Simulation summary

Crystal, Symmetry, Case, Theory, Remark, Result
CuPbO2, "P4mm, #99", "sheet, 4-layer stack", rev-vdW-DF2, -, mean nearest-neighbour (NN) spacing 2.061 Å; out-of-plane distance between the outermost atoms 14.08 Å; average spacing between neighboring layers 4.149 Å
TiSi(100) surface, "Cmmm, #65", slab thickness = 10.9 Å, DFT-LDA, doubtful, electronic DOS in a window of about ±0.2 eV centered on the Fermi energy 0.648 states/eV per atom
TaNb2N3, "R32, #155", "neutral Ta on the Nb site (TaNb), 24-atom supercell at -1% equibiaxial strain parallel to (0001), pure elements as reservoirs", DFT (PBEsol), -, defect formation enthalpy ΔHf 0.06 eV
Hf2CSi, "Pmn21, #31", -, r²SCAN+rVV10+SOC, -, electronic DOS in a window of about ±0.2 eV centered on the Fermi energy 0.409 states/eV per atom